First-principles data

PET-MAD-S 1.6 (machine-learned potential) predicts that La3LuS3Se3Y2 in Cm has an E_form of -2.23 eV per atom.
GGA-PBEsol predicts that MgZn3Ge2O8 in R-3m has an E_form of -1.77 eV per atom.
SCAN predicts that CdHgSe3Zn in Imm2 (remark: doubtful: it includes the strain energy of another functional's geometry) has an E_form of -0.54 eV per atom.
r2SCAN meta-GGA predicts that Al3AsSb2 in P-3m1 has an E_form of -0.05 eV per atom.
GGA-PBEsol predicts that Co3Cu2NiSn2 in Fmmm has an E_form of 0.02 eV per atom.
r2SCAN meta-GGA gives Ge2Ni in Pnnm an E_form of -0.07 eV per atom.
BEEF-vdW predicts that C2Hf4PSi in P-6m2 has an E_form of -0.96 eV per atom.
PBEsol+SOC gives AgZn2Zr in F-43m an E_form of -0.17 eV per atom.
r2SCAN meta-GGA gives Sr2Cu2MgO2Se2 in I4/mmm an E_form of -1.87 eV per atom.
MACE-MPA-0 (machine-learned potential) predicts that CsAu3Te2 in P-3m1 (remark: doubtful: it relaxed to a cell whose proportions differ from the given one's by over 8%) has an E_form of -0.42 eV per atom.
SCAN+rVV10 gives ClHK2O in P21/m (remark: doubtful: it includes the strain energy of another functional's geometry) an E_form of -1.80 eV per atom.
GGA-PBEsol predicts that F6Fr3Sc in I4/m has an E_form of -3.24 eV per atom.
MACE-MPA-0 (machine-learned potential) predicts that CoFeNi2 in P4/mmm has an E_form of -0.05 eV per atom.
GGA-PBEsol predicts that Cd3Mg2Se3Te3Zn in Cm has an E_form of -0.64 eV per atom.
PBEsol+D3(BJ) gives In6O12Sr4Te in I-43m (remark: doubtful: it includes the strain energy of another functional's geometry) an E_form of -1.84 eV per atom.
r2SCAN meta-GGA predicts that Ga2LaTi2 in I4/mmm has an E_form of -0.47 eV per atom.
r2SCAN meta-GGA gives GaY2Zn in P4/mmm an E_form of -0.55 eV per atom.
HSE06 hybrid DFT predicts that OSn2V6 in Fm-3m has an E_form of -0.47 eV per atom.
HSE06 hybrid DFT gives Ag2CaZr2 in I4/mmm an E_form of 0.15 eV per atom.
r²SCAN+rVV10 predicts that CoSn in P21/m has an E_form of 0.21 eV per atom. Experimentally, CoSn (P6/mmm) has a formation enthalpy of -30.1 kJ/mol (298 K).
vdW-DF-C09 gives ordered ZrS1.25Se0.75 in Pm (remark: doubtful: it includes the strain energy of another functional's geometry) an E_form of -1.68 eV per atom.
GGA-PBEsol gives ordered Mg0.5Hg0.5S in Cm an E_form of -0.77 eV per atom.
r²SCAN+D4 predicts that Al5In2P7 in R3m has an E_form of -0.61 eV per atom.
PET-OMat-S (machine-learned potential) predicts that BiBr6MgTl in P312 has an E_form of -1.18 eV per atom.